Within MACE-MPA-0 (machine-learned potential), Ca2MgS3 in Cc is found to have a heat of formation of -1.72 eV atom⁻¹.
Within PBEsol, YNi2Al in P63/mmc is found to have a heat of formation of -0.57 eV atom⁻¹.
Within MACE-MPA-0 (machine-learned potential), ordered V2In0.5Al0.5C in P-6m2 is found to have a heat of formation of -0.47 eV atom⁻¹.
Within LDA, Hf4GeC2S in P-6m2 is found to have a heat of formation of -1.22 eV atom⁻¹.
Within optB86b-vdW, TaW2Mo in Pm is found to have a heat of formation of -0.08 eV atom⁻¹.
Within r2SCAN+D3(BJ), As4S3O in P1 is found to have a heat of formation of -0.27 eV atom⁻¹.
Within PET-MAD-S 1.6+D3(BJ) (machine-learned potential), Au2HgSiS2Se2 in Fmm2 is found to have a heat of formation of -0.21 eV atom⁻¹.
NaCd2InSe3S in Cm was studied in r²SCAN, where its heat of formation equals -0.89 eV atom⁻¹.
Within optB88-vdW, ordered RuNiGe0.5Si0.5 in P4mm (remark: doubtful: it includes the strain energy of another functional's geometry) is found to have a heat of formation of -0.20 eV atom⁻¹.
CsKNa2C4 in Pmm2 was studied in PET-OMat-S (machine-learned potential), where its heat of formation equals 0.19 eV atom⁻¹.
Within r²SCAN, MoNi3Al2 in P4/mmm is found to have a heat of formation of -0.42 eV atom⁻¹.
ordered BeZn2STe0.5Se1.5 in C2 was studied in r²SCAN, where its heat of formation equals -0.83 eV atom⁻¹.
Within PBEsol, Cd3SnSe4 in Pm-3m is found to have a heat of formation of -0.47 eV atom⁻¹.
Within optB88-vdW, β-hafnium chloronitride (remark: doubtful: it relaxed to a cell whose proportions differ from the given one's by over 8%) is found to have a heat of formation of -2.25 eV atom⁻¹.
BaAuSn3 in I4mm was studied in optB86b-vdW, where its heat of formation equals -0.57 eV atom⁻¹.
Within BEEF-vdW, La2AgAu in Amm2 is found to have a heat of formation of -0.53 eV atom⁻¹.